Computed values

BiGaCrO6 (space group #102) by r2SCAN -> rms atomic displacement of bismuth per Cartesian direction at 298 K 0.059 Å, rms atomic displacement of gallium per Cartesian direction at 298 K 0.065 Å, rms atomic displacement of chromium per Cartesian direction at 298 K 0.059 Å, rms atomic displacement of oxygen per Cartesian direction at 298 K 0.076 Å
CaLa2PdO6 (space group #14) by r2SCAN -> rms atomic displacement of calcium per Cartesian direction at 298 K 0.072 Å, rms atomic displacement of lanthanum per Cartesian direction at 298 K 0.077 Å, rms atomic displacement of palladium per Cartesian direction at 298 K 0.056 Å, rms atomic displacement of oxygen per Cartesian direction at 298 K 0.091 Å
Ca3Ga2P4 (space group C2/c) by r2SCAN -> rms atomic displacement of calcium per Cartesian direction at 298 K 0.109 Å, rms atomic displacement of gallium per Cartesian direction at 298 K 0.088 Å, rms atomic displacement of phosphorus per Cartesian direction at 298 K 0.090 Å
Tl2AcPu3O12 (space group #166) by r2SCAN -> rms atomic displacement of thallium per Cartesian direction at 298 K 0.174 Å, rms atomic displacement of actinium per Cartesian direction at 298 K 0.099 Å, rms atomic displacement of plutonium per Cartesian direction at 298 K 0.082 Å, rms atomic displacement of oxygen per Cartesian direction at 298 K 0.122 Å
NiPt(CN)6 (space group Fm-3m) by r2SCAN -> rms atomic displacement of nickel per Cartesian direction at 298 K 0.093 Å, rms atomic displacement of platinum per Cartesian direction at 298 K 0.087 Å, rms atomic displacement of carbon per Cartesian direction at 298 K 0.116 Å, rms atomic displacement of nitrogen per Cartesian direction at 298 K 0.134 Å
MnTiO3 (space group #63) by r2SCAN+U -> rms atomic displacement of manganese per Cartesian direction at 298 K 0.092 Å, rms atomic displacement of titanium per Cartesian direction at 298 K 0.084 Å, rms atomic displacement of oxygen per Cartesian direction at 298 K 0.115 Å
Sc2SnTe4 (space group #12) by r2SCAN+rVV10 -> rms atomic displacement of scandium per Cartesian direction at 298 K 0.113 Å, rms atomic displacement of tin per Cartesian direction at 298 K 0.135 Å, rms atomic displacement of tellurium per Cartesian direction at 298 K 0.107 Å
SrBiO3 (space group #146) by r2SCAN -> rms atomic displacement of strontium per Cartesian direction at 298 K 0.094 Å, rms atomic displacement of bismuth per Cartesian direction at 298 K 0.078 Å, rms atomic displacement of oxygen per Cartesian direction at 298 K 0.109 Å
La4Rh3 (space group #220) by r2SCAN -> rms atomic displacement of lanthanum per Cartesian direction at 298 K 0.113 Å, rms atomic displacement of rhodium per Cartesian direction at 298 K 0.149 Å
Mg2Ni3O8 (space group #12) by r2SCAN+U -> rms atomic displacement of magnesium per Cartesian direction at 298 K 0.076 Å, rms atomic displacement of nickel per Cartesian direction at 298 K 0.056 Å, rms atomic displacement of oxygen per Cartesian direction at 298 K 0.071 Å
HfZrC2 (space group P4/mmm) by r2SCAN -> rms atomic displacement of hafnium per Cartesian direction at 298 K 0.047 Å, rms atomic displacement of zirconium per Cartesian direction at 298 K 0.047 Å, rms atomic displacement of carbon per Cartesian direction at 298 K 0.059 Å
L10 TiGa (space group P4/mmm) by r2SCAN -> rms atomic displacement of titanium per Cartesian direction at 298 K 0.072 Å, rms atomic displacement of gallium per Cartesian direction at 298 K 0.075 Å
CsAs3O8 (space group #15) by r2SCAN -> rms atomic displacement of cesium per Cartesian direction at 298 K 0.155 Å, rms atomic displacement of arsenic per Cartesian direction at 298 K 0.072 Å, rms atomic displacement of oxygen per Cartesian direction at 298 K 0.092 Å
HfRuTe (space group #216) by r2SCAN -> rms atomic displacement of hafnium per Cartesian direction at 298 K 0.061 Å, rms atomic displacement of ruthenium per Cartesian direction at 298 K 0.061 Å, rms atomic displacement of tellurium per Cartesian direction at 298 K 0.062 Å
chalcopyrite ZnGeAs2 by r2SCAN -> rms atomic displacement of zinc per Cartesian direction at 298 K 0.105 Å, rms atomic displacement of germanium per Cartesian direction at 298 K 0.087 Å, rms atomic displacement of arsenic per Cartesian direction at 298 K 0.088 Å
NiCo4VS8 (space group #160) by r2SCAN -> rms atomic displacement of nickel per Cartesian direction at 298 K 0.071 Å, rms atomic displacement of cobalt per Cartesian direction at 298 K 0.066 Å, rms atomic displacement of vanadium per Cartesian direction at 298 K 0.066 Å, rms atomic displacement of sulfur per Cartesian direction at 298 K 0.069 Å